{"compound": "Ca4SrTe5", "space_group": "I4/mmm", "method": "r²SCAN+rVV10", "cell volume per atom [Å3/atom]": 33.0}
{"compound": "Y6As3PS2", "space_group": "C2/m", "method": "r²SCAN", "cell volume per atom [Å3/atom]": 23.2}
{"compound": "Ti4Y3O12", "space_group": "Pnma", "method": "r²SCAN+U", "cell volume per atom [Å3/atom]": 11.5}
{"compound": "Sn2La6AsTe3", "space_group": "C2/m", "method": "r²SCAN+rVV10", "cell volume per atom [Å3/atom]": 33.9}
{"compound": "LiBrF4", "space_group": "I-4", "method": "r²SCAN", "cell volume per atom [Å3/atom]": 15.1}
{"compound": "AgLiNa2I4", "space_group": "Pmn2_1", "method": "r²SCAN+rVV10", "cell volume per atom [Å3/atom]": 37.9}
{"compound": "TaNa2FrSe4", "space_group": "I-42m", "method": "r²SCAN+rVV10", "cell volume per atom [Å3/atom]": 33.1}
{"compound": "AlMnV", "space_group": "P4/nmm", "method": "r²SCAN", "cell volume per atom [Å3/atom]": 13.9}
{"compound": "Mg4CaSi3", "space_group": "P4/mmm", "method": "r²SCAN", "cell volume per atom [Å3/atom]": 21.3}
{"compound": "FeTa8", "space_group": "I4/mmm", "method": "r²SCAN", "cell volume per atom [Å3/atom]": 17.3}
{"compound": "LaCeMn2Sb2O2", "space_group": "P4mm", "method": "r²SCAN", "cell volume per atom [Å3/atom]": 21.4}
{"compound": "InZn15", "space_group": "P-6m2", "method": "r²SCAN", "cell volume per atom [Å3/atom]": 15.5}